- Cl6CsRbZr in F-43m, no. 216: DFT (LDA) (remark: doubtful: it includes the strain energy of another functional's geometry) mixing enthalpy with respect to Fm-3m Rb2ZrCl6 and Fm-3m Cs2ZrCl6 2.170 meV atom⁻¹